DFT results

At the optPBE-vdW level, hexagonal La12PdAuIn4 in #189 shows a theoretical Eg of 0.00 eV.
At the r2SCAN meta-GGA level, La2PdPtGe2N2 in P-4m2 (-0.8% uniaxial strain along [110]) shows a cell length a of 3.996 Å, a length of lattice vector c of 8.802 Å, a calculated density of 8.892 g cm⁻³, a mean NN distance of 2.153 Å, a shortest Ge nearest-neighbour distance of 1.887 Å and a largest Ge–ligand distance in the first coordination shell of 1.887 Å.
At the r2SCAN meta-GGA level, orthorhombic VHf2TaSi4 in #47 shows an enthalpy of formation of -0.30 eV/atom.
According to HSE06 hybrid DFT, tetragonal MgBi2O6 in #136 (+2% biaxial strain in the (001) plane) has a theoretical Eg of 0.98 eV. Experimentally, unstrained MgBi2O6 (P42/mnm) has an optical gap of 1.61 eV (diffuse reflectance).
According to PET-OMat-S (machine-learned potential), In2Ga3Al3As8 in P3m1 (-0.8% biaxial strain in the (10-10) plane) has a ΔE vs. the undeformed cell of 1.219 meV/atom and a mean biaxial stress (tension positive) of -0.985 GPa.
At the rVV10 level, trigonal ordered NbS0.5Se0.5Te in #156 (+0.5% biaxial strain in the (0001) plane) shows a V/N of 25.1 Å3/atom.
At the DFT (PBEsol) level, monoclinic Ti6CSe2 in #12 (-1.2% biaxial strain in the (001) plane) shows a V/N of 14.2 Å3/atom.
According to DFT (PBEsol), PX-phase lead titanate (at 20 GPa) has a hole effective mass mh* harmonically averaged over directions of 0.813 m_0.
At the DFT-LDA level, trigonal CrMo2Si2C5 in #156 shows a density of states within about 0.2 eV of the Fermi energy of 0.378 states/eV per atom.
According to MACE-MPA-0 (machine-learned potential), hexagonal HfN (hafnium nitride) in #194 (started as NiAs type) has a bulk modulus K of 258 GPa. As measured, HfN (Fm-3m) has a bulk modulus of 260 GPa.
According to r2SCAN meta-GGA, tetragonal ScIrPdB2 in #119 (on the lattice of ScIrCoB2) has a density of states within about 0.2 eV of the Fermi energy of 0.282 states/eV per atom, a Hill shear modulus of 164.8 GPa, an aggregate Young's modulus Y (VRH) of 423.4 GPa, an elastic constant C11 of 511.7 GPa, an elastic constant C12 of 311.3 GPa and an elastic constant C13 of 203.2 GPa.
According to PET-OMat-S (machine-learned potential), MoWIr4In2 in P4/mmm (remark: without LO-TO splitting) has a highest-frequency Γ mode without LO–TO splitting of 228 cm-1.
At the r2SCAN+rVV10 level, monoclinic PtMoTe4 in #12 shows an average nearest-neighbor distance at the 3-coordinate Te site of 2.717 Å.
At the PET-OMat-S (machine-learned potential) level, orthorhombic HfPb in #63 shows an enthalpy of formation of 0.09 eV/atom.
According to r2SCAN meta-GGA, orthorhombic ordered Ta0.25Nb0.75W0.5Mo1.5 in #71 (at 9 GPa) has a theoretical Eg of 0.00 eV.
According to DFT (PBEsol), TiV2Fe in Immm has a bulk modulus K of 203 GPa.